DFT results

Task: estimate the HSE06 + spin-orbit coupling result for hole transport in CaTiB<sub>2</sub>O<sub>6</sub> (R-3).
Answer: S at carrier concentration 1e+18 cm⁻³ and T = 900 K 831 uV/K, S at carrier concentration 1e+19 cm⁻³ and T = 900 K 633 uV/K, S at carrier concentration 1e+20 cm⁻³ and T = 900 K 435 uV/K and S at carrier concentration 1e+21 cm⁻³ and T = 900 K 237 uV/K

Q: What does HSE06 + spin-orbit coupling give for electrons in Hg2Ge2AsP3 (C2)?
A: The S at carrier concentration 1e+18 cm⁻³ and T = 900 K is -238 uV/K and the S at carrier concentration 1e+19 cm⁻³ and T = 900 K is -116 uV/K.

Task: estimate the r²SCAN + spin-orbit coupling result for n-type conduction in SbAsTeSe<sub>2</sub> (R3m) (remark: The undoped crystal's own electrons and holes change the coefficient by 10 μV/K or more up to 10¹⁹ per cm³ at 600 K and up to 10¹⁹ at 900 K, and the second set's often at heavier doping and lower temperature too. Those values hang on the gap, and on giving electrons and holes the same relaxation time. r2SCAN usually makes a gap too narrow. HSE06 gives these bands a gap of 0.32 eV).
Answer: S at carrier concentration 1e+18 cm⁻³ and T = 900 K -23 uV/K, S at carrier concentration 1e+19 cm⁻³ and T = 900 K -126 uV/K and S at carrier concentration 1e+20 cm⁻³ and T = 900 K -185 uV/K

Task: estimate the r²SCAN + spin-orbit coupling result for n-type conduction in Ag<sub>2</sub>BaSiSe<sub>4</sub> (I-42m) (remark: The undoped crystal's own electrons and holes change the coefficient by 10 μV/K or more up to 10¹⁸ per cm³ at 900 K, and the second set's often at heavier doping and lower temperature too. Those values hang on the gap, and on giving electrons and holes the same relaxation time. r2SCAN usually makes a gap too narrow. HSE06 gives these bands a gap of 1.21 eV).
Answer: S at carrier concentration 1e+18 cm⁻³ and T = 900 K -400 uV/K, S at carrier concentration 1e+19 cm⁻³ and T = 900 K -238 uV/K and S at carrier concentration 1e+20 cm⁻³ and T = 900 K -90 uV/K

Task: estimate the r²SCAN + spin-orbit coupling result for hole transport in ordered Cd<sub>0.5</sub>Zn<sub>0.5</sub>GeAs<sub>2</sub> (I-4) (remark: The undoped crystal's own electrons and holes change the coefficient by 10 μV/K or more up to 10¹⁹ per cm³ at 600 K and up to 10¹⁹ at 900 K, and the second set's often at heavier doping and lower temperature too. Those values, of which some even have their sign reversed, hang on the gap, and on giving electrons and holes the same relaxation time. r2SCAN usually makes a gap too narrow. HSE06 gives these bands a gap of 0.69 eV).
Answer: S at carrier concentration 1e+18 cm⁻³ and T = 900 K -77 uV/K, S at carrier concentration 1e+19 cm⁻³ and T = 900 K 280 uV/K, S at carrier concentration 1e+20 cm⁻³ and T = 900 K 251 uV/K and S at carrier concentration 1e+21 cm⁻³ and T = 900 K 112 uV/K

Task: estimate the HSE06 + spin-orbit coupling result for n-type conduction in Cu<sub>3</sub>AsS<sub>4</sub> (P-43m).
Answer: S at carrier concentration 1e+18 cm⁻³ and T = 900 K 50 uV/K, S at carrier concentration 1e+19 cm⁻³ and T = 900 K 49 uV/K, S at carrier concentration 1e+20 cm⁻³ and T = 900 K 39 uV/K and S at carrier concentration 1e+21 cm⁻³ and T = 900 K -31 uV/K

Task: estimate the r²SCAN + spin-orbit coupling result for electrons in Y4Te3Se2S2 (C2/m).
Answer: S at carrier concentration 1e+18 cm⁻³ and T = 900 K -704 uV/K, S at carrier concentration 1e+19 cm⁻³ and T = 900 K -506 uV/K, S at carrier concentration 1e+20 cm⁻³ and T = 900 K -311 uV/K and S at carrier concentration 1e+21 cm⁻³ and T = 900 K -120 uV/K

Task: estimate the r²SCAN + spin-orbit coupling result for n-type conduction in double perovskite NbInSr<sub>2</sub>O<sub>6</sub> (P2<sub>1</sub>/c).
Answer: S at carrier concentration 1e+18 cm⁻³ and T = 900 K -844 uV/K, S at carrier concentration 1e+19 cm⁻³ and T = 900 K -646 uV/K, S at carrier concentration 1e+20 cm⁻³ and T = 900 K -448 uV/K and S at carrier concentration 1e+21 cm⁻³ and T = 900 K -256 uV/K

Q: What does r²SCAN + spin-orbit coupling give for hole transport in Pb<sub>2</sub>BO<sub>3</sub>Br (P321)?
A: The S at carrier concentration 1e+18 cm⁻³ and T = 900 K is 787 uV/K, the S at carrier concentration 1e+19 cm⁻³ and T = 900 K is 588 uV/K, the S at carrier concentration 1e+20 cm⁻³ and T = 900 K is 391 uV/K and the S at carrier concentration 1e+21 cm⁻³ and T = 900 K is 196 uV/K.

Q: What does r²SCAN + spin-orbit coupling give for hole transport in Rh<sub>5</sub>Sc<sub>2</sub>SiB<sub>2</sub> (P4/mbm) (remark: The undoped crystal's own electrons and holes change the coefficient by 10 μV/K or more up to 10²¹ per cm³ at 300 K, up to 10²¹ at 600 K and up to 10²¹ at 900 K, and the second set's often at heavier doping and lower temperature too. Those values, of which some even have their sign reversed, hang on the overlap, and on giving electrons and holes the same relaxation time. r2SCAN can close a real gap. HSE06 gives these bands no gap)?
A: The S at carrier concentration 1e+18 cm⁻³ and T = 900 K is -32 uV/K, the S at carrier concentration 1e+19 cm⁻³ and T = 900 K is -32 uV/K, the S at carrier concentration 1e+20 cm⁻³ and T = 900 K is -33 uV/K and the S at carrier concentration 1e+21 cm⁻³ and T = 900 K is -38 uV/K.

Task: estimate the r²SCAN + spin-orbit coupling result for hole transport in Cr<sub>2</sub>BaK<sub>2</sub>O<sub>8</sub> (R-3m).
Answer: S at carrier concentration 1e+18 cm⁻³ and T = 900 K 840 uV/K, S at carrier concentration 1e+19 cm⁻³ and T = 900 K 641 uV/K, S at carrier concentration 1e+20 cm⁻³ and T = 900 K 443 uV/K and S at carrier concentration 1e+21 cm⁻³ and T = 900 K 251 uV/K

Task: estimate the r²SCAN + spin-orbit coupling result for hole transport in IrAgS<sub>2</sub> (P2<sub>1</sub>/m) (remark: The undoped crystal's own electrons and holes change the coefficient by 10 μV/K or more up to 10¹⁸ per cm³ at 900 K, and the second set's often at heavier doping and lower temperature too. Those values hang on the gap, and on giving electrons and holes the same relaxation time. r2SCAN usually makes a gap too narrow. HSE06 gives these bands a gap of 1.82 eV).
Answer: S at carrier concentration 1e+18 cm⁻³ and T = 900 K 342 uV/K, S at carrier concentration 1e+19 cm⁻³ and T = 900 K 557 uV/K, S at carrier concentration 1e+20 cm⁻³ and T = 900 K 367 uV/K and S at carrier concentration 1e+21 cm⁻³ and T = 900 K 180 uV/K